DFT results

- gaseous CH3C(CH3)NCHCH2, 10 Pa in 100 Pa N₂: unimolecular rate theory on ωB97M(2)//PBE0-D3(BJ) (remark: the same calculation in ωB97M-V missed its lab check on main-group rates; faster routes may be missing) log10 of an upper bound on the total one-step unimolecular decomposition rate in s⁻¹ (100 °C) -32.5, log10 of an upper bound on the total one-step unimolecular decomposition rate in s⁻¹ (200 °C) -21.5, log10 of an upper bound on the total one-step unimolecular decomposition rate in s⁻¹ (300 °C) -14.3, log10 of an upper bound on the total one-step unimolecular decomposition rate in s⁻¹ (400 °C) -9.3, temperature at which an upper bound on the total one-step unimolecular decomposition rate reaches 0.01 s⁻¹ 625 °C
- gaseous cyclo[C(CH2CH3)(SiCl3)CHCHCHCH], 10 Pa in 100 Pa of N2: unimolecular rate theory on r²SCAN-D4//PBE0-D3(BJ) (remark: the same calculation in ωB97M-V missed its lab check on main-group rates; faster routes may be missing) log10 of an upper bound on the total one-step unimolecular decomposition rate in s⁻¹ (300 °C) -2.4, log10 of an upper bound on the total one-step unimolecular decomposition rate in s⁻¹ (400 °C) 1.0